DFT results

According to r²SCAN, O-site vacancy in an amorphous InGaZnO4 model cooled at 270 K/ps (168-atom cell, configuration 6) (remark: a learned potential made the glass; not checked against measurements) has an average energy across every O site after local relaxation only, relative to the most stable form found, +2 charge state of 1.55 eV and a standard deviation of the energy over all O sites at charge +2, each only locally relaxed of 0.71 eV.